Relaxed structures from a DFT study of the ligand transfer F* + In(CH3)3 → CH3* + InF(CH3)2, which hands CH3 to the added Al atom (originally bonded to 5 F) on α-AlF3(01-12) with one added AlF3 unit

They can include metastable forms and reference structures, such as a clean host or a free molecule. Learned potentials proposed many of the starting structures, and made any amorphous part.

A slab (Al49C3F147H9In), relaxed in r2SCAN+rVV10 with the first 56 atoms held:
209
Lattice="13.872 0 0 0.5614 13.8607 0 0 0 30" pbc="T T F"
F 6.68 0.451 6
F 13.616 0.451 6.001
F 3.353 3.916 6
F 10.285 3.914 6.001
F 6.958 7.379 6.001
F 13.898 7.383 6
F 3.633 10.847 6
F 10.57 10.849 6
F 1.965 0.369 7.363
F 8.901 0.369 7.363
F 3.991 1.794 7.396
F 10.927 1.794 7.397
F 5.574 3.834 7.363
F 12.509 3.834 7.362
F 0.663 5.26 7.395
F 7.6 5.259 7.396
F 2.246 7.3 7.363
F 9.181 7.299 7.362
F 4.272 8.725 7.396
F 11.207 8.725 7.395
F 5.854 10.765 7.363
F 12.791 10.765 7.363
F 0.944 12.19 7.396
F 7.88 12.19 7.396
Al 0.153 0.141 7.579
Al 7.089 0.141 7.579
Al 3.762 3.606 7.579
Al 10.697 3.606 7.58
Al 0.434 7.072 7.579
Al 7.37 7.071 7.579
Al 4.042 10.536 7.579
Al 10.978 10.537 7.579
Al 3.605 0.18 7.966
Al 10.541 0.18 7.967
Al 0.277 3.646 7.966
Al 7.214 3.645 7.967
Al 3.886 7.111 7.966
Al 10.822 7.111 7.965
Al 0.559 10.576 7.966
Al 7.494 10.576 7.966
F 6.93 1.913 8.076
F 13.866 1.913 8.076
F 2.002 3.298 8.083
F 8.938 3.297 8.086
F 3.603 5.378 8.076
F 10.539 5.378 8.075
F 5.611 6.763 8.085
F 12.546 6.763 8.082
F 7.211 8.843 8.075
F 14.147 8.843 8.077
F 2.283 10.227 8.084
F 9.219 10.228 8.083
F 3.883 12.308 8.076
F 10.819 12.308 8.077
F 5.891 13.693 8.084
F 12.827 13.693 8.084
F 11.041 3.346 9.422
F 0.816 6.843 9.4
F 4.414 10.255 9.418
F 11.353 10.276 9.428
F 8.045 13.727 9.414
F 4.087 3.345 9.456
F 7.715 6.828 9.482
F 1.081 13.785 9.462
F 3.284 0.624 9.601
F 10.249 0.604 9.624
F 13.889 4.018 9.611
F 6.946 4.065 9.619
F 3.588 7.532 9.616
F 10.504 7.541 9.61
F 7.179 10.974 9.621
F 14.113 10.96 9.622
F 5.471 0.593 10.836
F 4.555 12.391 10.828
F 12.406 0.617 10.94
F 7.654 1.998 10.878
F 4.265 5.461 10.883
F 11.217 5.485 10.884
F 12.66 7.594 10.871
F 2.397 10.977 10.884
F 9.338 11 10.879
F 11.5 12.416 10.894
F 9.077 4.076 10.979
F 5.731 7.517 10.966
F 0.946 8.942 10.959
F 7.866 8.933 10.977
Al 7.22 0.269 11.126
F 0.687 2.025 11.094
Al 10.816 3.744 11.148
F 2.127 4.055 11.095
Al 0.532 7.218 11.12
Al 4.149 10.657 11.132
Al 11.087 10.678 11.146
Al 0.282 0.257 11.221
Al 3.911 3.723 11.209
Al 3.757 0.258 11.297
Al 0.372 3.78 11.347
Al 4.008 7.192 11.35
Al 7.479 7.187 11.268
Al 10.948 7.224 11.34
Al 10.688 0.285 11.365
Al 7.357 3.721 11.359
F 13.941 5.545 11.436
Al 0.684 10.669 11.375
Al 7.622 10.669 11.36
F 5.635 3.329 11.543
F 12.511 3.368 11.511
F 3.51 2.004 11.643
F 10.407 2.046 11.634
F 7.082 5.459 11.648
F 2.242 6.861 11.574
F 9.22 6.854 11.614
F 3.753 8.966 11.611
F 10.683 8.987 11.618
F 12.8 10.344 11.633
F 5.861 10.362 11.624
F 7.373 12.443 11.599
F 14.301 12.406 11.584
F 2.582 13.772 11.593
F 9.493 13.803 11.621
F 6.884 0.737 12.873
F 10.689 4.205 12.933
F 14.109 7.503 12.916
F 3.82 11.14 12.872
F 10.787 11.162 12.889
F 13.88 0.501 12.978
F 3.873 4.175 12.95
F 11.374 6.966 13.049
F 7.24 7.542 13.022
F 4.785 13.749 12.988
F 11.075 0.012 13.09
F 7.677 3.391 13.104
F 0.379 3.926 13.11
F 4.324 6.92 13.061
F 1.057 10.432 13.117
F 8.022 10.465 13.073
F 2.192 0.648 14.247
F 4.329 2.039 14.312
F 9.348 7.635 14.338
F 9.061 0.651 14.393
F 11.255 2.174 14.386
F 7.846 5.486 14.441
F 2.329 7.513 14.382
F 4.495 9.059 14.414
F 11.485 9.118 14.428
F 5.96 11.08 14.41
F 8.158 12.545 14.419
Al 7.322 0.4 14.508
F 2.221 3.4 14.481
Al 4.234 10.786 14.511
Al 11.18 10.851 14.542
F 12.93 11.073 14.488
Al 10.934 3.889 14.616
Al 0.61 7.326 14.594
F 1.27 12.518 14.602
Al 3.913 0.334 14.718
Al 0.435 0.401 14.728
F 13.921 2.137 14.687
Al 3.969 3.783 14.701
F 5.729 4.033 14.742
Al 7.617 7.296 14.847
Al 10.841 0.426 14.906
Al 0.536 3.811 14.894
Al 7.503 3.807 14.916
Al 4.105 7.276 14.879
Al 11.034 7.382 14.858
Al 7.738 10.791 14.9
F 0.884 5.587 15.011
F 5.84 6.951 15.027
F 7.348 9.072 15.043
Al 0.82 10.789 14.979
F 5.669 0.069 15.112
F 9.305 3.493 15.11
F 12.629 4.139 15.141
F 3.708 5.486 15.101
F 10.685 5.57 15.071
F 12.829 7.023 15.08
F 0.496 8.975 15.147
F 2.628 10.47 15.144
F 9.557 10.507 15.121
F 4.101 12.47 15.121
F 12.604 0.094 15.176
F 7.195 2.009 15.192
F 11.045 12.496 15.165
F 1.068 0.826 16.412
F 3.503 0.838 16.385
F 3.59 3.258 16.42
F 10.491 0.929 16.467
F 3.776 7.69 16.467
F 10.839 7.719 16.488
F 7.455 11.251 16.482
F 1.044 3.379 16.578
F 7.397 4.057 16.636
F 0.521 11.086 16.589
H 8.896 6.307 16.699
C 8.014 6.949 16.796
Al 2.294 2.071 16.971
H 7.087 6.474 17.125
H 8.258 7.819 17.402
H 10.914 5.059 17.541
H 10.324 3.348 17.555
C 10.374 4.295 18.1
In 8.372 4.971 18.438
F 2.348 2.041 18.602
H 10.891 4.116 19.041
H 5.922 5.718 19.25
C 6.684 5.101 19.723
H 6.287 4.1 19.89
H 6.961 5.537 20.681

A slab (Al49C3F147H9In), relaxed in r2SCAN+rVV10 with the first 56 atoms held:
209
Lattice="13.872 0 0 0.5614 13.8607 0 0 0 30" pbc="T T F"
F 6.68 0.451 6
F 13.616 0.451 6.001
F 3.353 3.916 6
F 10.285 3.914 6.001
F 6.958 7.379 6.001
F 13.898 7.383 6
F 3.633 10.847 6
F 10.57 10.849 6
F 1.965 0.369 7.363
F 8.901 0.369 7.363
F 3.991 1.794 7.396
F 10.927 1.794 7.397
F 5.574 3.834 7.363
F 12.509 3.834 7.362
F 0.663 5.26 7.395
F 7.6 5.259 7.396
F 2.246 7.3 7.363
F 9.181 7.299 7.362
F 4.272 8.725 7.396
F 11.207 8.725 7.395
F 5.854 10.765 7.363
F 12.791 10.765 7.363
F 0.944 12.19 7.396
F 7.88 12.19 7.396
Al 0.153 0.141 7.579
Al 7.089 0.141 7.579
Al 3.762 3.606 7.579
Al 10.697 3.606 7.58
Al 0.434 7.072 7.579
Al 7.37 7.071 7.579
Al 4.042 10.536 7.579
Al 10.978 10.537 7.579
Al 3.605 0.18 7.966
Al 10.541 0.18 7.967
Al 0.277 3.646 7.966
Al 7.214 3.645 7.967
Al 3.886 7.111 7.966
Al 10.822 7.111 7.965
Al 0.559 10.576 7.966
Al 7.494 10.576 7.966
F 6.93 1.913 8.076
F 13.866 1.913 8.076
F 2.002 3.298 8.083
F 8.938 3.297 8.086
F 3.603 5.378 8.076
F 10.539 5.378 8.075
F 5.611 6.763 8.085
F 12.546 6.763 8.082
F 7.211 8.843 8.075
F 14.147 8.843 8.077
F 2.283 10.227 8.084
F 9.219 10.228 8.083
F 3.883 12.308 8.076
F 10.819 12.308 8.077
F 5.891 13.693 8.084
F 12.827 13.693 8.084
F 11.035 3.354 9.428
F 0.809 6.844 9.405
F 7.747 6.797 9.421
F 11.356 10.272 9.419
F 8.047 13.733 9.421
F 4.092 3.341 9.45
F 4.39 10.276 9.473
F 1.079 13.787 9.461
F 3.29 0.603 9.605
F 10.245 0.611 9.622
F 13.876 4.014 9.61
F 6.953 4.062 9.626
F 3.558 7.522 9.612
F 10.495 7.54 9.61
F 7.18 11.005 9.611
F 14.145 10.958 9.627
F 5.478 0.587 10.836
F 12.402 0.625 10.934
F 7.65 2.007 10.915
F 4.261 5.454 10.863
F 11.195 5.496 10.896
F 5.724 7.504 10.86
F 12.649 7.593 10.889
F 7.889 8.937 10.879
F 9.345 11.007 10.86
F 4.566 12.376 10.899
F 11.5 12.422 10.884
F 9.071 4.09 10.988
F 0.944 8.935 10.964
F 2.414 10.974 10.995
Al 7.22 0.27 11.136
F 0.679 2.027 11.096
F 2.118 4.055 11.072
Al 0.532 7.216 11.127
Al 7.468 7.198 11.132
Al 11.093 10.684 11.131
Al 0.279 0.256 11.222
Al 3.901 3.718 11.202
Al 10.81 3.746 11.156
Al 3.757 0.249 11.304
Al 0.367 3.78 11.346
Al 4.004 7.178 11.338
Al 10.937 7.233 11.341
Al 4.168 10.646 11.258
Al 7.635 10.67 11.332
Al 10.688 0.291 11.363
Al 7.354 3.734 11.384
F 13.932 5.544 11.428
Al 0.688 10.669 11.385
F 12.503 3.377 11.517
F 3.509 2.005 11.625
F 10.4 2.052 11.637
F 5.633 3.351 11.558
F 7.084 5.499 11.629
F 2.241 6.849 11.592
F 9.185 6.887 11.611
F 3.771 8.926 11.631
F 10.669 8.993 11.613
F 5.912 10.314 11.622
F 12.791 10.339 11.608
F 7.392 12.433 11.623
F 14.285 12.409 11.578
F 2.577 13.777 11.595
F 9.495 13.804 11.62
F 6.888 0.722 12.89
F 3.834 4.175 12.936
F 10.684 4.214 12.944
F 14.087 7.483 12.927
F 7.14 7.662 12.87
F 10.789 11.164 12.875
F 13.865 0.503 12.974
F 4.389 6.856 13.042
F 3.965 11.041 13.014
F 4.803 13.798 12.983
F 11.07 0.017 13.087
F 7.686 3.476 13.133
F 0.377 3.937 13.11
F 11.309 6.969 13.065
F 0.98 10.415 13.116
F 8.084 10.412 13.054
F 2.174 0.695 14.231
F 4.33 2.053 14.313
F 4.532 8.957 14.324
F 9.052 0.66 14.381
F 11.228 2.178 14.413
F 2.324 7.49 14.375
F 9.272 7.608 14.378
F 11.461 9.1 14.396
F 6.089 11.07 14.405
Al 7.316 0.433 14.534
F 2.212 3.421 14.489
F 7.865 5.601 14.464
Al 7.535 7.328 14.513
Al 11.196 10.843 14.519
F 12.924 11.062 14.513
F 8.175 12.551 14.538
Al 10.913 3.897 14.629
Al 0.597 7.323 14.603
F 1.254 12.524 14.604
Al 3.894 0.345 14.703
Al 0.431 0.405 14.724
F 13.901 2.143 14.682
Al 3.97 3.788 14.692
F 5.726 4.064 14.657
Al 4.105 7.277 14.848
Al 4.311 10.704 14.834
Al 7.782 10.776 14.843
Al 10.832 0.422 14.906
Al 0.523 3.81 14.896
Al 11.02 7.373 14.879
Al 7.484 3.859 15
F 0.86 5.591 15.028
F 2.555 10.394 15.031
Al 0.829 10.782 14.975
F 5.671 0.086 15.131
F 9.29 3.529 15.126
F 12.612 4.144 15.139
F 3.737 5.499 15.085
F 10.675 5.583 15.103
F 5.926 6.973 15.101
F 12.797 7.026 15.104
F 7.416 8.993 15.11
F 9.569 10.477 15.096
F 4.074 12.527 15.051
F 11.024 12.481 15.14
F 12.592 0.097 15.171
F 7.194 2.041 15.215
F 0.46 8.954 15.166
F 1.062 0.834 16.406
F 3.499 0.856 16.379
F 3.584 3.276 16.414
F 10.461 0.865 16.475
F 3.821 7.65 16.458
F 10.704 7.798 16.468
F 7.631 11.081 16.549
F 1.03 3.382 16.578
F 7.348 4.279 16.608
F 0.533 11.073 16.592
H 5.41 9.534 16.674
C 4.778 10.424 16.775
Al 2.293 2.083 16.965
H 5.276 11.351 17.066
H 3.929 10.2 17.418
H 6.711 7.497 17.486
H 8.414 8.097 17.472
C 7.477 8.049 18.032
In 6.789 10.038 18.383
F 2.338 2.036 18.596
H 7.668 7.532 18.971
H 6.639 12.625 19.037
C 6.59 11.729 19.655
H 5.624 11.694 20.155
H 7.382 11.757 20.401

A slab (Al49C3F147H9In), relaxed in r2SCAN+rVV10 with the first 56 atoms held:
209
Lattice="13.872 0 0 0.5614 13.8607 0 0 0 30" pbc="T T F"
F 6.68 0.451 6
F 13.616 0.451 6.001
F 3.353 3.916 6
F 10.285 3.914 6.001
F 6.958 7.379 6.001
F 13.898 7.383 6
F 3.633 10.847 6
F 10.57 10.849 6
F 1.965 0.369 7.363
F 8.901 0.369 7.363
F 3.991 1.794 7.396
F 10.927 1.794 7.397
F 5.574 3.834 7.363
F 12.509 3.834 7.362
F 0.663 5.26 7.395
F 7.6 5.259 7.396
F 2.246 7.3 7.363
F 9.181 7.299 7.362
F 4.272 8.725 7.396
F 11.207 8.725 7.395
F 5.854 10.765 7.363
F 12.791 10.765 7.363
F 0.944 12.19 7.396
F 7.88 12.19 7.396
Al 0.153 0.141 7.579
Al 7.089 0.141 7.579
Al 3.762 3.606 7.579
Al 10.697 3.606 7.58
Al 0.434 7.072 7.579
Al 7.37 7.071 7.579
Al 4.042 10.536 7.579
Al 10.978 10.537 7.579
Al 3.605 0.18 7.966
Al 10.541 0.18 7.967
Al 0.277 3.646 7.966
Al 7.214 3.645 7.967
Al 3.886 7.111 7.966
Al 10.822 7.111 7.965
Al 0.559 10.576 7.966
Al 7.494 10.576 7.966
F 6.93 1.913 8.076
F 13.866 1.913 8.076
F 2.002 3.298 8.083
F 8.938 3.297 8.086
F 3.603 5.378 8.076
F 10.539 5.378 8.075
F 5.611 6.763 8.085
F 12.546 6.763 8.082
F 7.211 8.843 8.075
F 14.147 8.843 8.077
F 2.283 10.227 8.084
F 9.219 10.228 8.083
F 3.883 12.308 8.076
F 10.819 12.308 8.077
F 5.891 13.693 8.084
F 12.827 13.693 8.084
F 4.082 3.347 9.442
F 0.813 6.839 9.407
F 7.74 6.809 9.425
F 4.418 10.252 9.419
F 11.35 10.272 9.425
F 8.041 13.734 9.425
F 10.995 3.381 9.487
F 1.086 13.767 9.455
F 3.297 0.621 9.605
F 10.256 0.59 9.63
F 13.895 4.041 9.601
F 6.998 4.088 9.618
F 3.557 7.53 9.612
F 10.495 7.512 9.617
F 7.176 10.996 9.618
F 14.117 10.955 9.624
F 4.569 12.387 10.834
F 5.481 0.592 10.857
F 12.414 0.594 10.947
F 7.658 2.009 10.911
F 4.262 5.468 10.89
F 5.714 7.526 10.863
F 12.65 7.578 10.877
F 7.859 8.945 10.9
F 2.405 10.967 10.886
F 9.333 10.999 10.891
F 11.502 12.402 10.898
F 0.719 2.006 11.037
F 11.193 5.479 10.977
F 0.944 8.93 10.958
Al 7.231 0.274 11.143
F 2.143 4.062 11.055
F 9.077 4.08 11.143
Al 0.523 7.205 11.129
Al 7.461 7.202 11.138
Al 4.153 10.657 11.131
Al 11.091 10.671 11.142
Al 0.292 0.25 11.214
Al 3.902 3.721 11.2
Al 3.763 0.258 11.304
Al 10.836 3.728 11.294
Al 0.388 3.761 11.321
Al 4 7.193 11.341
Al 10.696 0.272 11.38
Al 7.341 3.741 11.362
Al 10.936 7.217 11.354
Al 0.688 10.659 11.375
Al 7.621 10.675 11.356
F 5.618 3.33 11.457
F 12.553 3.326 11.49
F 13.95 5.531 11.453
F 3.506 2.004 11.649
F 7.055 5.509 11.613
F 2.244 6.864 11.598
F 9.172 6.897 11.62
F 3.764 8.962 11.616
F 10.669 8.984 11.597
F 12.803 10.331 11.631
F 5.866 10.35 11.621
F 7.376 12.438 11.624
F 14.314 12.396 11.591
F 2.594 13.756 11.592
F 9.494 13.787 11.626
F 10.411 2.01 11.666
F 6.908 0.735 12.899
F 14.086 7.506 12.921
F 7.113 7.649 12.883
F 3.842 11.138 12.877
F 10.78 11.121 12.887
F 0.031 0.51 12.968
F 3.922 4.164 12.961
F 4.8 13.757 12.996
F 7.438 3.499 13.12
F 0.51 3.855 13.058
F 10.848 4.087 13.07
F 4.391 6.932 13.058
F 11.331 7.023 13.066
F 1.08 10.411 13.111
F 7.985 10.389 13.087
F 11.622 13.825 13.104
F 2.213 0.653 14.246
F 4.375 2.05 14.333
F 2.336 7.538 14.337
F 9.249 7.625 14.367
F 4.504 9.052 14.398
F 8.132 12.52 14.409
Al 7.322 0.393 14.54
F 9.055 0.611 14.491
F 11.256 2.071 14.502
F 2.258 3.381 14.5
Al 7.521 7.36 14.531
F 11.459 9.08 14.468
Al 4.234 10.785 14.52
Al 11.189 10.807 14.534
F 5.974 11.016 14.459
F 12.942 11.024 14.451
F 7.792 5.615 14.579
Al 0.605 7.321 14.594
F 1.305 12.506 14.569
Al 3.925 0.344 14.725
Al 0.448 0.395 14.721
F 13.93 2.127 14.695
Al 3.979 3.788 14.724
F 9.179 3.459 14.789
Al 10.87 0.369 14.938
Al 0.555 3.811 14.851
Al 7.481 3.821 14.933
F 5.717 4.09 14.895
Al 4.081 7.293 14.871
Al 11.011 7.33 14.885
Al 7.754 10.781 14.923
Al 10.948 3.816 14.953
F 12.734 4.241 14.963
F 0.947 5.601 14.965
F 10.627 5.606 14.992
Al 0.827 10.786 14.964
F 5.672 0.048 15.137
F 3.719 5.514 15.082
F 5.886 7.027 15.114
F 12.827 7.035 15.125
F 9.545 10.477 15.101
F 4.122 12.468 15.12
F 12.64 0.025 15.172
F 7.149 2.014 15.21
F 0.517 8.969 15.157
F 7.398 8.993 15.172
F 2.64 10.46 15.155
F 11.058 12.429 15.152
F 1.081 0.816 16.409
F 3.511 0.854 16.387
F 3.597 3.275 16.445
F 3.754 7.713 16.454
F 10.686 7.703 16.486
F 7.476 11.23 16.506
F 10.524 0.654 16.56
F 1.048 3.387 16.559
F 7.562 4.124 16.647
F 0.516 11.107 16.567
Al 2.284 2.085 16.967
H 10.237 2.671 17.037
C 10.764 3.63 16.951
H 10.19 4.537 17.174
H 11.637 3.605 17.604
H 8.601 0.864 17.679
H 6.916 1.419 17.979
C 7.938 1.398 18.358
In 8.607 3.412 18.518
F 2.338 2.043 18.598
H 8.987 6.046 18.809
H 7.945 0.903 19.327
C 8.795 5.264 19.542
H 7.885 5.491 20.094
H 9.634 5.216 20.235

A slab (Al49CF146H3), relaxed in r2SCAN+rVV10 with the first 56 atoms held:
199
Lattice="13.872 0 0 0.5614 13.8607 0 0 0 30" pbc="T T F"
F 6.68 0.451 6
F 13.616 0.451 6.001
F 3.353 3.916 6
F 10.285 3.914 6.001
F 6.958 7.379 6.001
F 13.898 7.383 6
F 3.633 10.847 6
F 10.57 10.849 6
F 1.965 0.369 7.363
F 8.901 0.369 7.363
F 3.991 1.794 7.396
F 10.927 1.794 7.397
F 5.574 3.834 7.363
F 12.509 3.834 7.362
F 0.663 5.26 7.395
F 7.6 5.259 7.396
F 2.246 7.3 7.363
F 9.181 7.299 7.362
F 4.272 8.725 7.396
F 11.207 8.725 7.395
F 5.854 10.765 7.363
F 12.791 10.765 7.363
F 0.944 12.19 7.396
F 7.88 12.19 7.396
Al 0.153 0.141 7.579
Al 7.089 0.141 7.579
Al 3.762 3.606 7.579
Al 10.697 3.606 7.58
Al 0.434 7.072 7.579
Al 7.37 7.071 7.579
Al 4.042 10.536 7.579
Al 10.978 10.537 7.579
Al 3.605 0.18 7.966
Al 10.541 0.18 7.967
Al 0.277 3.646 7.966
Al 7.214 3.645 7.967
Al 3.886 7.111 7.966
Al 10.822 7.111 7.965
Al 0.559 10.576 7.966
Al 7.494 10.576 7.966
F 6.93 1.913 8.076
F 13.866 1.913 8.076
F 2.002 3.298 8.083
F 8.938 3.297 8.086
F 3.603 5.378 8.076
F 10.539 5.378 8.075
F 5.611 6.763 8.085
F 12.546 6.763 8.082
F 7.211 8.843 8.075
F 14.147 8.843 8.077
F 2.283 10.227 8.084
F 9.219 10.228 8.083
F 3.883 12.308 8.076
F 10.819 12.308 8.077
F 5.891 13.693 8.084
F 12.827 13.693 8.084
F 11.034 3.354 9.427
F 0.813 6.846 9.406
F 7.741 6.805 9.428
F 4.417 10.25 9.418
F 11.349 10.275 9.431
F 8.043 13.734 9.424
F 4.088 3.347 9.458
F 1.081 13.785 9.462
F 3.294 0.619 9.604
F 10.252 0.602 9.624
F 13.892 4.011 9.613
F 6.956 4.063 9.625
F 3.563 7.528 9.613
F 10.497 7.538 9.612
F 14.118 10.949 9.625
F 7.182 10.992 9.619
F 5.478 0.588 10.847
F 4.564 12.383 10.831
F 12.408 0.614 10.942
F 7.656 2.008 10.91
F 4.264 5.462 10.88
F 11.199 5.493 10.896
F 5.721 7.515 10.871
F 12.652 7.591 10.886
F 7.867 8.941 10.902
F 2.403 10.965 10.891
F 9.338 10.999 10.894
F 11.502 12.414 10.893
F 9.075 4.091 10.989
F 0.947 8.934 10.969
Al 7.225 0.273 11.143
F 0.688 2.021 11.103
F 2.124 4.052 11.093
Al 0.531 7.212 11.129
Al 7.467 7.197 11.146
Al 4.155 10.653 11.133
Al 11.093 10.68 11.15
Al 0.285 0.252 11.226
Al 3.907 3.72 11.215
Al 10.813 3.743 11.158
Al 3.762 0.253 11.304
Al 4.006 7.185 11.344
Al 10.94 7.227 11.345
Al 10.692 0.285 11.369
Al 7.359 3.733 11.387
Al 0.371 3.775 11.354
F 13.939 5.541 11.429
Al 0.688 10.662 11.381
Al 7.625 10.672 11.359
F 12.508 3.368 11.504
F 3.515 2.001 11.642
F 10.403 2.046 11.633
F 5.638 3.345 11.551
F 7.08 5.498 11.628
F 2.246 6.859 11.594
F 9.186 6.888 11.612
F 3.768 8.955 11.612
F 10.675 8.988 11.617
F 5.871 10.346 11.618
F 12.802 10.336 11.633
F 7.381 12.436 11.621
F 14.304 12.398 11.578
F 2.587 13.763 11.586
F 9.497 13.798 11.62
F 6.897 0.733 12.889
F 3.86 4.184 12.945
F 10.697 4.205 12.942
F 14.092 7.487 12.926
F 7.137 7.647 12.888
F 3.844 11.125 12.876
F 10.791 11.155 12.893
F 13.888 0.481 12.978
F 4.792 13.74 12.99
F 11.072 0.007 13.089
F 7.687 3.486 13.133
F 0.362 3.935 13.115
F 4.395 6.921 13.058
F 11.319 6.966 13.064
F 1.063 10.421 13.119
F 8.002 10.396 13.087
F 2.199 0.625 14.235
F 4.325 2.034 14.297
F 2.334 7.481 14.344
F 9.062 0.624 14.41
F 11.237 2.165 14.392
F 9.274 7.59 14.373
F 4.503 9.034 14.393
F 11.445 9.095 14.405
F 5.981 10.996 14.44
F 8.136 12.527 14.428
Al 7.324 0.404 14.534
F 2.22 3.431 14.465
F 7.84 5.601 14.51
Al 7.534 7.334 14.541
Al 4.241 10.769 14.52
Al 11.185 10.835 14.546
F 12.935 11.029 14.497
Al 10.924 3.881 14.631
Al 0.608 7.312 14.603
F 1.276 12.5 14.601
Al 3.914 0.335 14.725
Al 0.447 0.392 14.737
F 13.927 2.126 14.669
Al 3.972 3.773 14.706
F 5.726 4.046 14.67
Al 10.848 0.414 14.916
Al 0.536 3.796 14.906
Al 4.097 7.269 14.881
Al 11.019 7.363 14.887
Al 7.754 10.777 14.927
Al 7.486 3.839 15.016
F 0.866 5.587 15.025
Al 0.83 10.779 14.989
F 5.671 0.067 15.118
F 9.296 3.521 15.115
F 12.621 4.121 15.149
F 3.748 5.499 15.098
F 10.693 5.57 15.09
F 5.903 7.005 15.111
F 12.813 7.045 15.102
F 2.64 10.452 15.146
F 9.554 10.496 15.115
F 4.132 12.449 15.113
F 12.611 0.076 15.16
F 7.199 2.019 15.199
F 0.525 8.959 15.155
F 7.426 8.978 15.158
F 11.054 12.475 15.16
F 1.067 0.805 16.403
F 3.509 0.822 16.382
F 3.592 3.252 16.404
F 3.753 7.719 16.449
F 10.513 0.89 16.478
F 10.72 7.769 16.473
F 7.454 11.208 16.506
F 1.038 3.372 16.573
F 7.349 4.221 16.628
F 0.532 11.074 16.597
Al 2.304 2.054 17.066
C 2.365 1.986 18.975
H 2.254 0.961 19.338
H 3.317 2.362 19.354
H 1.574 2.579 19.438
